Simulation summary

r²SCAN gives an Ir_Zr center in t-ZrO₂ a nearest-neighbour Ir–O distance, charge state -3 of 2.01 Å and a Δr(Ir) from the lattice site, q = -3 of 1.23 Å. r2SCAN+rVV10 predicts that antiferroelectric orthorhombic (Pbca) Hf₀.₅Zr₀.₅O₂ doped with nitrogen at 6.25% of the anion sites and compensated by vacancies at 3.12% of the oxygen sites (zero stress, one Hf₁₆Zr₁₆O₅₈N₄ special quasirandom structure (SQS)) has a V per cation of 33.38 Å³. DFT-LDA predicts that rutile TiO2 with 1 B for Ti and 1 interstitial H in 8 formula units (lowest arrangement found, stress-free, space group P1, the ideal rutile cell's axes a ≤ b) (remark: not checked against measurements; undoped rutile TiO2 comes out much too soft; includes local shifts around the defects) has an average a-axis polar displacement of titanium atoms of 0.003 Å, a mean Ti polar displacement ⟨ub⟩ of 0.032 Å and a mean polar off-centring of titanium along the c axis of 0.068 Å. ωB97M-V/SMD//B3LYP-D4 predicts that aqueous Ge–H oxidation of Ge(OH)₃-H with HO₂⁻ as the oxidizing agent (stepwise oxidative pathway, 1 M etchant, 3 added explicit waters) (remark: this method missed its lab check; probably too high, as this functional overestimates saddles with a long O-O bond; ωB97M-V's barriers for Ge and SiGe are far above those from measured etch rates) has a ΔE‡_elec(gas) contribution to ΔG‡ (25 °C) of 124.3 kJ/mol, a continuum solvation contribution to the Gibbs energy of activation at 25 °C of -20.1 kJ/mol, a zero-point energy contribution to the Gibbs free energy of activation at 25 °C of -10.1 kJ/mol, a thermal enthalpy contribution to ΔG‡ at 25 °C of -0.2 kJ/mol and an entropic contribution (−TΔS‡) to the Gibbs free energy of activation at 25 °C of 0.7 kJ/mol. r²SCAN predicts that an O atom (bonded to 2 In and 1 Ga; 2.87 Å from the defect) at an O vacancy holding one H (charge -1; as H on metal; the missing O was bonded to 1 In and 2 Ga; nearest metals Ga at 1.6 Å, In at 2.1 Å, Ga at 2.5 Å, Zn at 3.4 Å and In at 3.5 Å) in InGaZnO₄ in a low-density amorphous state at 5.53 g/cm³ (remark: not checked against measurements; a learned potential made the glass; metals trap two of the electrons, and in HSE06 such forms are almost never as stable as charge +1; includes a lasting rearrangement of the glass; without the cell's charged background, about 0.2 eV higher per unit of positive charge; with the core hole its sign may differ) has a ΔEB(O 1s, initial state) with respect to the pristine-film O average of 0.25 eV and an O 1s binding energy shift without final-state effects, relative to the same atom in the absence of the defect of -0.14 eV. optB88-vdW//rev-vdW-DF2 gives the reaction BN(C(CH3)(NCH(CH3)2))(CH(CH3)2)* → iPr-amd* + B* on Cu(111) (iPr-amd: N,N'-diisopropylacetamidinate) (remark: not checked against measurements) a reaction energy for separately adsorbed reactants and products of 2.04 eV. r2SCAN with HSE06 band edges gives a N_O center in wurtzite BeO (P6₃mc, no. 186) (remark: the host's gap may be too narrow; this method missed its lab check) a trap level Et − Ev (1+/2+) of 0.86 eV, a trap depth Ec − Et (1+/2+) of 8.70 eV, a trap level Et − Ev (0/1+) of 1.43 eV, a trap depth Ec − Et (0/1+) of 8.13 eV, a trap level Et − Ev (1-/0) of 2.84 eV and a trap depth Ec − Et (1-/0) of 6.72 eV. ωB97M-V//r2SCAN+rVV10 predicts that ZnEt2 adsorbed on amorphous HfO2 with 6.7 OH per nm² (0.84 intact molecules per nm²) (remark: not checked against measurements; one small patch, and a learned potential made the glass) has an adsorption energy, defined as E(adsorbate/surface) − E(surface) − E(free adsorbate) of -1.09 eV. r2SCAN+rVV10 gives the etch step (*Si)2(*SiH)Si(OH) + H2O(g) → (*Si)(*SiH)Si(OH)2 + *SiH (H2O breaking the Si-Si back bond) on half-OH, half-H terminated Si(100)-(2×1) surface (one of each per dimer, every OH on the same side of the row) (cell area 1.18 nm²) a difference in zero-point energy between the transition state and the adsorbed state (TS minus adsorbed) of -0.09 eV, a ZPE(TS) − ZPE(separated reactants) of 0.01 eV, a ZPVE correction to the adsorption energy before reaction of 0.11 eV and a reaction ZPE change, ΔZPE_rxn (product minus separated reactants) of 0.02 eV. rev-vdW-DF2 predicts that the surface reaction H₂(ads) → 2 H(ads) on Ir(111) with 2.5 preadsorbed EtCp ligands per nm² (A = 1.61 nm²) (remark: the saddle is mainly another motion than the bond's breaking) has a H–H distance at the transition state (breaking bond) of 0.78 Å, an abs(ν_imag) at the TS, rigid slab of 445 cm^-1, a transition-state net Bader charge of the adsorbate of -0.01 e and a ΔE_ZPE‡ for the forward reaction of 0.00 eV. HSE predicts that the Ga_Ge–P_Ge complex in Ge (at the measured lattice, charge 0, C3v symmetry, local vibrational mode: the 2nd highest of 2) has a harmonic wavenumber for a supercell of 64 lattice sites with single-k-point sampling of 346 cm^-1. LAK on r2SCAN geometries gives an O atom (bonded to 2 In and 1 Ga; 2.61 Å from the defect) at interstitial H (charge -1; as H on metal; nearest metals In at 1.8 Å, In at 1.9 Å, Ga at 2.8 Å, In at 3.4 Å and Ga at 3.5 Å) in amorphous mixed oxide of indium, gallium and zinc in the atomic proportions 2:1:1 (remark: such values missed their lab check; a learned potential made the glass; usually not the lowest form at this charge; the sign means little, as η is near 1) a C_Q(¹⁷O) of 4.43 MHz.